Simulation summary

With r²SCAN, we obtain for an interstitial H atom at the commensurate interface between the Si-terminated (111) surfaces of NiSi₂ and 3C-SiC (one solute atom per 1.13 nm², matched at 9:13 surface cells, rotated by 13.9°, SiC strained by 2.9% and 2.9%) (remark: not checked against measurements; an idealized interface, with no sites tried inside the SiC; the conductor would break within itself first; includes a transfer of charge that parted faces wouldn't have) an E_seg,FS (interstitial site in bulk NiSi₂, solute on the SiC fracture surface, negative if favourable) of -3.25 eV.
With r²SCAN, we obtain for interstitial H at the coincidence interface of Si-terminated NiSi2(111) with Ti-terminated TiN(111) (one solute atom per 0.88 nm², matched at 7:12 surface cells, rotated by 10.9°, TiN strained by -2.8% and -2.8%) (remark: not checked against measurements; an idealized interface, with no sites tried inside the TiN; the conductor would break within itself first) a fracture-surface segregation energy of an interstitial solute relative to bulk NiSi₂, solute on the NiSi₂ side (negative if bound) of -2.12 eV.